DFT results

compound, symmetry, case, functional, remark, result
double perovskite Ba2TmNbO6, -, N-for-O substitution (NO), r2SCAN with HSE06 band edges, further charges may be stable, "E_ZPL (electron capture, initial charge 0) 2.76 eV; reorganisation energy λ for electron capture by a centre of charge 0 1.30 eV; mean energy of the phonons coupled to electron capture by a center of charge 0 51 meV; lower bound to the Huang-Rhys S factor for electron capture at a centre in charge state 0 25.6; classical barrier for nonradiative electron capture in the 0 charge state 0.41 eV; PL peak position for radiative electron capture by the 0 charge state 1.47 eV"
MnSb2O6, P-31m, "(0001) surface, ending in half a plane of Mn over 3 O", r2SCAN+U, -, magnetic moment within the atomic spheres of the uppermost Mn atoms 4.02 μ_B
TbBi2O4Br, P4/mmm, "Tb vacancy, in the growth that favours it most", r2SCAN with HSE06 band edges, further charges may be stable, formation energy in the -3 charge state with the Fermi level at the valence band maximum 8.31 eV
rhombohedral TiSe2, R-3m, -, r2SCAN+rVV10, -, exfoliation energy 19.0 meV/Å²; energy cost per atom of exfoliating a layer 69 meV atom⁻¹; exfoliation energy for a more favorable stacking order 21.8 meV/Å²; single-layer electronic density of states at the Fermi energy 0.21 per eV per atom; monolayer band overlap 0.24 eV
diamond cubic Si, Fd-3m, S on Si's site next to interstitial Cl, r²SCAN, -, Eb for (S_Si–Cl_i)^+ formed from S_Si^0 + Cl_i^+ (positive means attraction) 1.81 eV
monoclinic InGaZnO4, P2/m, "Si–F complex (SiGa–FO), an ordered alloy", PBE0, -, Eb for (F_O–Si_Ga)^2+ formed from F_O^+ + Si_Ga^+ (positive means attraction) -0.31 eV
α-quartz SiO2, P3221, N on O's site next to interstitial F, PBE0, N_O–F_i can rearrange into a lower defect, (+/0) defect level above the top of the valence band 2.08 eV; (0/−) defect level above the top of the valence band 4.91 eV; (−/2−) defect level above the top of the valence band 5.45 eV
triclinic Na2Cr2O7(001), P-1, "terminated by Na over NaO, from the bulk band edges", r²SCAN, -, valence band maximum below the vacuum level 6.60 eV